DFT results

Within scalar-relativistic PBE0, a two-atom system of uncharged Ne and Au in free space (lowest electronic state found, relative to the separate atoms) (remark: not checked against measurements) is found to have an interatomic potential energy U(r) at r = 0.6 Å of 659.4 eV, an interatomic potential energy U(r) at r = 0.7 Å of 385.3 eV, an interatomic potential energy U(r) at r = 0.8 Å of 235.0 eV, an interatomic potential energy U(r) at r = 0.9 Å of 146.8 eV, an interatomic potential energy U(r) at r = 1 Å of 92.92 eV and an interatomic potential energy U(r) at r = 1.1 Å of 59.48 eV. Within rev-vdW-DF2//r2SCAN+rVV10, BCl3 adsorbed on bare monoclinic HfO2(-111) (coverage 0.76 per nm², intact) (remark: not checked against measurements) is found to have an adsorption energy, defined as E(adsorbate/surface) − E(surface) − E(free adsorbate) of -2.57 eV. Within transition-state theory on HSE06-D3(BJ)//r2SCAN+rVV10, trimethoxy(propyl)silane adsorbed on amorphous Si3N4 with 4.3 NH2 and 4.3 NH per nm² (1.16 nm² cell, gas at 10 Pa) (remark: not checked against measurements; one patch of a glass that a learned potential made; the slab has a lower form) is found to have a log10 of the equilibrium fractional coverage by the intact molecule at 250 °C, ignoring reactions of -7.0. Within r2SCAN, Dy-substituted polar orthorhombic ZrO2 with Dy on 6.25% of cation sites and 1.56% of the O sites vacant to compensate it (stress-free, one quasi-random Zr30Dy2O63 cell, single domain, axis 1 the long one and 3 along the polarization as counted from fluorite) (remark: not checked against measurements) is found to have a piezoelectric charge coefficient (d33) of -1.8 pm/V, a piezoelectric charge coefficient (d31) of -2.7 pm/V, a piezoelectric charge coefficient (d32) of -3.2 pm/V, a piezoelectric charge coefficient (d15) of -3.3 pm/V, a piezoelectric charge coefficient (d24) of 8.9 pm/V and an effective thin-film piezoelectric constant d33,f, clamped in plane, along c of -3.63 pm/V. Within ωB97M-V//ωB97X-D3(BJ), the gas-phase dissociative electron attachment e⁻ + AlMe(AsH3) → Al(AsH3) + CH3⁻ (remark: not checked against measurements) is found to have a 0 K thermochemical threshold energy of 2.98 eV. the oxidation of the Si-Si bond in the silicon cluster model Si(OH)F2-SiH3 by H2O2 in aqueous solution (3 further explicit waters, etchant at 1 mol/L, multistep oxidation) was studied in DLPNO-CCSD(T)/CBS//B3LYP-D4 plus ωB97M-V/SMD solvation (remark: this method missed its lab check; in ωB97M-V/SMD it lies below a neighboring minimum, so is no barrier from that side), where its Gibbs free energy of the first transition state (Si-O bond formation and H transfer) relative to the separated reactants at 25 °C equals 57.5 kJ/mol. Within rev-vdW-DF2 on r2SCAN+rVV10 geometries, the reaction Si-O + NH3 → Si-NH2 + H-O of one molecule with one Si-O bond in amorphous SiO_x network with stoichiometry x = 1.75 (represented by Si40O70) (at one 1.61 Å bond picked as typical, with the attacked Si bonded to 4 O, and the leaving O to 2 Si at an angle of 142° to the bond) (remark: barely checked against measurements; the glass is a bond-switching model; other bonds change too; probably about 0.2 eV too low, to judge by coupled cluster on molecules; includes the molecule's move from another atom, where it may react more easily) is found to have an activation barrier ΔE‡ referenced to the molecule's most stable precursor state at the bond of 2.12 eV. An In dopant on a Ge site in rutile GeO2 (charge -1, no free-carrier scattering, 1e20 defects/cm³, averaged over directions) was studied in r2SCAN + T-matrix and Boltzmann transport (remark: this method missed its lab check on dopants that give free carriers; the defect's scattering is probably a little low), where its lattice thermal conductivity at 300 K with a boundary scattering length of 20 nm equals 13.1 W m-1 K-1, its lattice thermal conductivity at 300 K with a boundary scattering length of 100 nm equals 22.2 W m-1 K-1 and its lattice thermal conductivity at 300 K with a boundary scattering length of 1000 nm equals 33.3 W m-1 K-1. An O atom (bonded to 3 Ga; 3.96 Å from the defect) at interstitial H (charge -1; as a hydroxyl; nearest metals Zn at 2.4 Å, Zn at 2.6 Å, In at 2.8 Å, Zn at 3.2 Å and In at 3.3 Å) in low-density non-crystalline InGaZnO4 (mass density 5.53 g/cm³) was studied in HSE06 on r2SCAN geometries (remark: such values missed their lab check; a learned potential made the glass; metals trap two of the electrons, and in HSE06 such forms are almost never as stable as charge +1), where its ¹⁷O C_Q equals 5.55 MHz. Within CCSD(T)//ωB97X-D3(BJ), gaseous ZnBrI (name: bromoiodozinc) (remark: not checked against measurements; probably a little low, as the bonds to iodine come out too short) is found to have a vertical electron affinity EA_v of 0.40 eV and a vertical detachment energy of the anion of 2.31 eV. Within RPBE on r2SCAN geometries, one impact of a neutral 25 eV H atom on bare Si(100) p(2x2) slab with tilted dimers (incident along the normal, aimed at a point 0.1 Å from the highest Si atom, on a line that passes 0.10 Å from Si at the top and 1.82 Å from Si 1.4 Å below the top, slab at 0 K) (remark: not checked against measurements; the pseudopotentials make the closest collision's repulsion too low; one trajectory, not a mean; too near zero to tell its sign) is found to have a residual energy change ΔE (relaxed slab and departed species at rest minus unperturbed slab and free projectile) of 0.16 eV. Within r2SCAN, an O atom (bonded to 2 Ga and 1 Zn at 1.84 to 1.97 Å) (the lower in coupling of 2 such) in amorphous In-Ga-Zn oxide (In:Ga:Zn = 1:1:2) (defect-free, quenched sample 5) (remark: such values missed their lab check; a learned potential made the glass) is found to have a ¹⁷O C_Q of 4.11 MHz and a quadrupolar asymmetry parameter η_Q of 0.46.